With transition-state theory on r2SCAN+rVV10, we obtain for the reaction O-H* + Hf(NMe2)4 → O-Hf(NMe2)3* + HNMe2 (Hf(NMe2)4 = tetrakis(dimethylamido)hafnium) at a full inhibitor layer of (dimethylamino)dimethyl(3,3,3-trifluoropropyl)silane (bound by SiMe2(C2H4CF3)(NMe2) + H* → SiC5H10F3* + C2H7N; 1.7 per nm²) on amorphous HfO2 with 6.7 OH per nm² (1.19 nm² cell, gas at 10 Pa) (remark: not checked against measurements; a surface atom is drawn up, over an unknown barrier; from a constrained structure, not a true saddle; one patch of a glass that a learned potential made; the top may be a constrained point on the way into the layer; with estimated vibrations) a log10 of the site-normalized net reaction rate in s⁻¹ at 150 °C, with competing channels neglected of -9.9, a log10 of the site-normalized net reaction rate in s⁻¹ at 250 °C, with competing channels neglected of -9.2 and a log10 of the site-normalized net reaction rate in s⁻¹ at 350 °C, with competing channels neglected of -8.6.
Calculations on the reaction MoCl5 → MoCl4* + Cl* at a full inhibitor layer of CF3C2H4SH (bound by CF3C2H4SH → C3H4SF3* + ½ H2; 5.6 per nm²), less one molecule per cell, on clean TiN(100) surface (lateral cell area 1.78 nm², under 10 Pa of gas) with transition-state theory on rev-vdW-DF2//r2SCAN+rVV10 (remark: not checked against measurements; its electronic state is in doubt; with estimated vibrations) yield an Arrhenius activation energy of the reaction from the adsorbed state at 400 °C of 1.58 eV, a log10 of the rate constant from the adsorbed state in s⁻¹ at 400 °C of -1.0 and a log10 of the site-normalized forward reaction rate in s⁻¹ at 400 °C, treating the reaction as irreversible of -11.8.